Computed values

Compound  Space group  Case  Method  Remark  Result  measured
a-Al2O3 with an OH site density of 7.2 sites/nm²  -  reaction Mo(CO)6 → Mo(CO)5* + CO at a full inhibitor layer of benzotriazole (bound by benzotriazole + OH* → C6H4N3* + H2O; 3.6 per nm²), lateral cell area 1.11 nm², under 10 Pa of gas  transition-state theory on ωB97M-V//r²SCAN+rVV10  not checked against measurements; from a constrained structure, not a true saddle; one patch of a glass that a learned potential made; the final products' energy is unknown; the slab has a lower form; with estimated vibrations  log10 of the net rate per site in s⁻¹, ignoring competing reactions (150 °C) -62.3; log10 of the net rate per site in s⁻¹, ignoring competing reactions (250 °C) -50.5; log10 of the net rate per site in s⁻¹, ignoring competing reactions (350 °C) -42.4  -
the reaction MoCl4* → MoCl3* + Cl* on Mo(110) precovered with 7.1 NH per nm²  -  1.12 nm² cell  r²SCAN+rVV10//rev-vdW-DF2  the same calculation in rev-vdW-DF2 missed its lab check on clean surfaces' barriers; the layer has a lower arrangement that the search missed; the barrier may be far too high, as the path may not begin at the reactant's lowest pose; the layer rearranges into a higher form than its reference, and a lower one may exist; the search may have missed a lower arrangement of the layer  energy of the transition state relative to the gas-phase reactant -4.61 eV; energy of the transition state less that on the clean surface, both relative to the gas 1.12 eV  -
Si-I  -  substitutional In dopant (In_Si), lowest-energy configuration for each charge state  HSE  -  transition level above valence band (0/-1) 0.13 eV; pressure coefficient of the transition level's height above the valence band (0/-1) -2 meV/GPa; pressure coefficient of the transition level's depth below the conduction band (0/-1) -16 meV/GPa  Si (Fd-3m): defect level above the valence band = 0.16 eV (for In, 300 K, acceptor)
zinc-blende InAs  -  P atom occupying an In lattice site (P_In), q = +2, n_def = 1 × 10²⁰ cm⁻³, no scattering by free carriers  HSE06 (partly with r²SCAN force constants) + T-matrix and Boltzmann transport  the same calculation in r2SCAN missed its lab check on dopants that give free carriers; the defect's scattering is probably a little low  lattice thermal conductivity at 300 K (with only the defect's force-constant change) 19.6 W/(m K)  -
amorphous In-Zn-O with In:Zn = 1:1  -  O atom (bonded to 3 In; to 3 In and 1 Zn without the defect; 2.91 Å from the defect) at interstitial H (charge +1; as a hydroxyl; nearest metals In at 2.6 Å, In at 2.6 Å, In at 2.7 Å, In at 2.8 Å and In at 2.8 Å)  HSE06 on r²SCAN geometries  such values missed their lab check; a learned potential made the glass; includes a lasting rearrangement of the glass  quadrupole coupling C_Q of ¹⁷O 5.41 MHz  -
low-density amorphous InGaZnO4 (4.75 g/cm³)  -  O atom (bonded to 2 Ga and 1 Zn; 3.58 Å from the defect) at interstitial H (charge -1; as H on metal; nearest metals Ga at 1.5 Å and In at 3.3 Å)  HSE06 on r²SCAN geometries  such values missed their lab check; a learned potential made the glass; usually not the lowest form at this charge  quadrupole coupling C_Q of ¹⁷O 4.06 MHz  -
the gas-phase reaction [Al(SH)3]2 → 2 Al(SH)3  -  -  a collision-limit estimate on CCSD(T)//PBE0-D3(BJ)  not checked against measurements  log10 of an upper bound on the high-pressure rate constant in s⁻¹ (200 °C) 4.2; log10 of an upper bound on the high-pressure rate constant in s⁻¹ (300 °C) 6.8; log10 of an upper bound on the high-pressure rate constant in s⁻¹ (400 °C) 8.6  -
pseudomorphic Ni on Ir(110)  -  -  r²SCAN+rVV10  -  biaxial misfit strain (positive if stretched) (against its own fcc (110)) 10.6 %  -
gas-phase reaction SiH2Br2 → SiH2Br + Br  -  -  a collision-limit estimate on PBE0-D3(BJ) with Lindemann falloff  not checked against measurements  log10 of an upper bound on the rate constant in s⁻¹ (300 °C, in 100 Pa of N2) -19.4  -
reaction Ni(CH2CHCH2)(Cp)* → Ni(CH2CHCH2)* + (Cp)* on Al/Ni-terminated NiAl(110) precovered with 12.8 Al per nm²  -  cell cross-section 0.94 nm^2  r²SCAN+rVV10//rev-vdW-DF2  this method puts whole depositions too far uphill; the surface itself rearranges  reaction energy (each species adsorbed separately) -2.29 eV  -
Hf(OH)3-NHHf(OH)3 + HF reaction in water (Hf–N cleavage, cluster model of an oxidized Hf nitride surface)  -  explicit solvation by 3 further H2O, 1 mol dm⁻³ etchant, mechanism in which the metal first coordinates the new ligand  ωB97M-V/C-PCM//B3LYP-D4  this method missed its lab check; no saddle was found, so a constrained structure stands in for it; includes the metal's uptake of water; the metal may hold too few waters; forms with a further bridge, which can be much lower, were left out  Gibbs energy of the second transition state relative to the separated reactants (Hf-N breaks, 25 °C) -166.9 kJ/mol  -
amorphous In-Zn-O with In:Zn = 1:3  -  In atom (bonded to 6 O; 3.66 Å from the defect) at an O vacancy (charge 0; the missing O was bonded to 1 In and 3 Zn; nearest metals Zn at 1.7 Å, Zn at 1.8 Å, In at 2.0 Å, Zn at 2.4 Å and In at 3.3 Å)  LAK on r²SCAN geometries  such values missed their lab check, which had only other elements; a learned potential made the glass  quadrupole coupling C_Q of ¹¹⁵In 52 MHz  -
CuAu-I ordered InGaAs2  P-4m2  Li migration by the interstitial mechanism, an ordered alloy, path: the lowest for long-range travel within one plane, charge +1  HSE  a rival form or path lies close; not checked against measurements  migration volume (positive if pressure raises the barrier) 2.2 Å³; slope of the migration barrier with tensile biaxial strain in the (001) plane -10 meV/%; slope of the migration barrier with tensile strain under uniaxial stress along [100] of the tetragonal cell (minimum over orientations) -7 meV/%; slope of the migration barrier with tensile strain under uniaxial stress along [100] of the tetragonal cell (maximum over orientations) -3 meV/%  -
Ir  Fm-3m, #225  self-supporting film (orientation (111), thickness 0.89 nm), 4-atomic-layer film with current flowing along [1-21] at 300 K  r²SCAN  not checked against measurements  ballistic conductance per width 18.7 G₀/nm; ballistic conductance per cross-sectional area 1.63 ×10¹⁵ S/m²; ratio to the bulk's ballistic conductance per area 0.821; ratio to the bulk's conductivity (at the same constant relaxation time) 0.660  -
substitutional Fe atom occupying the Li site at the (11-20) wall between 180° domains in R3c LiNbO3  -  Y-wall, charge state +2, defect site (0.25, 0.25, 0.25) in rhombohedral coordinates of the non-polar reference structure, 82 Å² wall area per defect  HSE06 on r²SCAN+rVV10 geometries  not checked against measurements; uncorrected for its images' field, which can attract the wall  binding energy to the wall (positive if they attract) 0.041 eV; size of its energy difference between the two domains 0.000 eV  -
C6H10N3O2⁺ in aqueous solution  -  singlet, protonated at amine N and ring N ×2; ligand, in any protonation state: L-histidinate  ωB97M-V/SMD//B3LYP-D4 with no outer waters  -  intrinsic atomic orbital charge on the most negative donor atom -0.74 e; intrinsic atomic orbital charge on the most positive H 0.392 e  -
aqueous cleavage of the Zn-O bond of Zn(OH)(H2O)2-OZn(OH)(H2O)2 (a cluster model of an oxide of In, Ga, Zn or Sn, such as IGZO or ITO) by water (helped by NH3)  -  3 additional explicit water molecules, 1 M etchant, hydrolysis  ωB97M-V/SMD//B3LYP-D4  this method missed its lab check; the metal has fewer neighbors than in many solids, so may react far more easily than its film; the metal may hold too few waters; ωB97M-V's barriers on metals are below measured ones; forms with a further bridge, which can be much lower, were left out  gas-phase electronic part of the Gibbs energy barrier at 25 °C 63.4 kJ/mol; continuum solvation part of the Gibbs energy barrier at 25 °C 4.1 kJ/mol; zero-point part of the Gibbs energy barrier at 25 °C -3.7 kJ/mol; thermal enthalpy part of the Gibbs energy barrier at 25 °C -0.3 kJ/mol; entropic (-TΔS) part of the Gibbs energy barrier at 25 °C 0.4 kJ/mol  -
adsorbed Rh cluster of size n = 5 on Ru(0001)  -  lowest-lying isomer found, unreacted with the support  GGA-PBEsol  the same calculation in r2SCAN+rVV10 missed its lab check; a larger cell may hold a lower, longer shape  energy to detach one atom as an isolated adatom 0.82 eV  -
gas-phase dissociative electron attachment e⁻ + WCp(CO)2(NO) → W(CO)2(NO)⁻ + Cp  -  -  ωB97M-V//ωB97X-D3(BJ)  not checked against measurements; a ground state's spin is unsure; spin-contaminated  thermochemical threshold energy at 0 K 4.01 eV  -
hydrogen interstitial in a-In2O3  -  in charge state -1, with hydrogen bound to three indium atoms (2.05, 2.08, 2.44 Å) and 2.56 Å from the nearest oxygen  r²SCAN  a learned potential made the glass; this method's wavenumbers just missed their lab check  highest harmonic wavenumber of H 1090 cm-1; Bader charge of H -0.53 e  -
gaseous AlC7H18NO, the monomer of Al2(dmap)2(Me)4  -  from the crystal with space group P21/c, 4 formula units per primitive cell, hypothetical packing copied from the In analogue, an ordered model of a disordered crystal  rev-vdW-DF2  -  dipole moment 4.96 D  -
the reaction Al(Me-amd)Cl2* → Al(Me-amd)Cl* + Cl* on Al/Ir-terminated IrAl(110)  -  Me-amd: N,N'-dimethylacetamidinate  rev-vdW-DF2  this method missed its lab check  activation barrier from the adsorbed reactant 0.34 eV; energy of the transition state relative to the gas-phase reactant -1.77 eV  -
saddle point for the gas-phase SiH(CH3)3 + SiH4 → CH3SiH(CH3)SiH3 + CH4 silylation reaction  -  singlet reaction channel  ωB97X-D3(BJ)  -  H-C distance (forming bond) 1.32 Å; H-C Mayer bond order (forming bond) 0.43  -
an adatom of O on free-standing monolayer WS2 (2H) under 2% biaxial compression  -  -  r²SCAN+rVV10  not checked against measurements  binding energy of the free neutral atom to the sheet (positive if bound) 3.22 eV  -